DFT results

r2SCAN gives Cr5 W1 (Cmmm, orthorhombic) (remark: metallic, and in good metals electrons carry most of the heat) a bulk over shear modulus of 1.14, a longitudinal sound speed of 5.77 km/s, a transverse sound speed of 3.67 km/s, a mean sound speed of 4.03 km/s, a Debye temperature of 507 K and a minimum lattice thermal conductivity of 1.3 W/(m K).
r2SCAN predicts that C1 Ti1 Zr1 (Pmmn, orthorhombic) has a bulk modulus of 136 GPa.
r2SCAN predicts that B2 Ca2 O5 (P2₁/c, monoclinic) has a formation energy of -3.1 eV/atom. Experiment gives it a formation enthalpy of -2734.4 kJ/mol (298 K).
r2SCAN+rVV10 shifted to the HSE06 gap gives At1 Cl6 Cs1 (R3̄m, rhombohedral) an onset of direct absorption at 1 per μm of 3.50 eV, a theoretical onset above band gap of 0.04 eV, an onset of direct absorption at 10 per μm of 3.55 eV, a direct absorption at 589 nm of 0.00 per μm and an efficiency of an ideal solar cell 0.5 μm thick by direct absorption of 1.2 %.
r2SCAN+rVV10 gives C23H14Br2O (P-1) a volume of 11 Å³/atom.
r2SCAN+rVV10 shifted to the HSE06 gap gives CsPaCl5 (C2/c) an onset of direct absorption at 1 per μm of 4.53 eV, a theoretical onset above band gap of 1.23 eV, an onset of direct absorption at 10 per μm of 6.51 eV, a direct absorption at 589 nm of 0.00 per μm and an efficiency of an ideal solar cell 0.5 μm thick by direct absorption of 0.3 %.
r2SCAN predicts that Cr2 O8 Sr1 Zn1 (R3̄, rhombohedral) has a bulk over shear modulus of 1.93, a longitudinal sound speed of 4.97 km/s, a transverse sound speed of 2.75 km/s, a mean sound speed of 3.06 km/s, a Debye temperature of 393 K and a minimum lattice thermal conductivity of 1.1 W/(m K).
r2SCAN gives Ba1 F1 S2 Sc1 (P4/mmm, tetragonal) a quadrupole coupling size (Sc) of 3.19 MHz, a highest NQR line (Sc) of 0.684 MHz, a field gradient Vzz (S) of 1.85 ×10²¹ V/m², a field gradient's asymmetry (S) of 0.45, a quadrupole coupling size (S) of 3.10 MHz and a highest NQR line (S) of 1.60 MHz.
r2SCAN predicts that Ru5 Si2 Sn1 Zr2 (P4/mbm, tetragonal) has an interband ε2 (3 eV) of 21 and an interband ε2 (5 eV) of 11.
r2SCAN+U predicts that As2 O8 Pu1 Tl1 (C2/m, monoclinic) has an energy above hull of 99 meV/atom and a density of 5.73 g/cm³.
r2SCAN gives Ba2AuScO6 (R-3m) a gap slope with pressure of 32.5 meV/GPa, a theoretical gap slope with log volume of -3.86 eV, a theoretical least direct gap slope with log volume of -3.78 eV and a hydrostatic bulk modulus of 119 GPa.
r2SCAN gives Fe1 Ge2 La1 (Cmmm, orthorhombic) a resistivity times mean free path along worst axis of 45.3 ×10⁻¹⁶ Ω m².
r2SCAN gives Ru1 Ta5 (P4/mmm, tetragonal) a resistivity times mean free path along worst axis of 21.3 ×10⁻¹⁶ Ω m².
r2SCAN gives Ge2 Mn3 V2 (R3m, rhombohedral) a unscreened plasma energy of free electrons of 3.01 eV, a lowest plasmon of 16.66 eV, a sunlight absorbed by an opaque piece of 49 %, a daylight through a 10 nm film of 20 %, a width of hyperbolic range of 0.00 eV and a mean interband ε2 from 800 to 2500 nm of 24.
r2SCAN predicts that Ba3 F10 Th1 (Cmcm, orthorhombic) has a mean Bader basin volume (Ba) of 24.1 Å³, a mean Bader basin volume (Th) of 16.4 Å³ and a mean Bader basin volume (F) of 15.1 Å³.
r2SCAN+U predicts that O3 Ti2 (C2/m, monoclinic) has an electron density of states mass of 6.2 m_e, an effective density of conduction states at 300 K of 3.9e+20 per cm³, a distance to the next conduction band of its spin of 0.10 eV, a hole mass of 4.0 m_e, a hole density of states mass of 8.0 m_e and an effective density of valence states at 300 K of 5.7e+20 per cm³.
r2SCAN gives P1 Ru2 Sn1 (Pmmn, orthorhombic) a volume of 16 Å³/atom.
r2SCAN gives YCo4Al (P-6m2) an interband ε2 (3 eV) of 9.8 and an interband ε2 (5 eV) of 7.4.
r2SCAN+rVV10 gives ordered K₂Ge₀.₅Si₀.₅Se₃ (P1, triclinic) an electron density of states mass of 1.9 m_e, an effective density of conduction states at 300 K of 6.3e+19 per cm³, a distance to the next conduction band of 0.79 eV, a hole mass of 3.5 m_e, a hole density of states mass of 6.3 m_e and an effective density of valence states at 300 K of 4e+20 per cm³.
r2SCAN+rVV10 gives Ag1 Cl5 Te1 (Cc, monoclinic) a field gradient Vzz (Ag) of -7.30 ×10²¹ V/m², a field gradient's asymmetry (Ag) of 0.49, a field gradient Vzz (Te) of -17.9 ×10²¹ V/m² and a field gradient's asymmetry (Te) of 0.34.
r2SCAN+rVV10 predicts that Y4GeAsTe2 (P2/m) has a volume of 27 Å³/atom.
r2SCAN+U+rVV10 shifted to the HSE06 gap gives I3 Mn2 O5 Sb3 (P1̄, triclinic) a refractive index at long wavelengths of 2.26, an electronic permittivity of 5.09, a refractive index at 589 nm of 2.39, a birefringence at long wavelengths of 0.186, a birefringence at 589 nm of 0.268 and a Abbe number of 11.
r2SCAN shifted to the HSE06 gap gives Ca2 O8 Zr3 (C2/m, monoclinic) an onset of direct absorption at 1 per μm of 5.81 eV, a theoretical onset above band gap of 0.42 eV, an onset of direct absorption at 10 per μm of 5.99 eV, a direct absorption at 589 nm of 0.00 per μm and an efficiency of an ideal solar cell 0.5 μm thick by direct absorption of 0.0 %.
r2SCAN+rVV10 gives Ba2 Bi2 S1 Sr2 (I4/mmm, tetragonal) a mean Bader basin volume (Ba) of 34.3 Å³, a mean Bader basin volume (Sr) of 20.6 Å³, a mean Bader basin volume (Bi) of 68.9 Å³ and a mean Bader basin volume (S) of 30.5 Å³.